{"compound": "Ca3Ni2Ga3", "space_group": "P-1", "system": "neutral Ga-on-Ni antisite, 32-atom cell", "method": "r2SCAN", "density of states within about 0.4 eV of the Fermi energy [states/eV per atom]": 0.495}
{"compound": "C16 Al2Cu", "system": "Na-on-Al substitution (Na_Al), 6.25% Na", "method": "HSE06", "density of states within about 0.4 eV of the Fermi energy [states/eV per atom]": 0.294}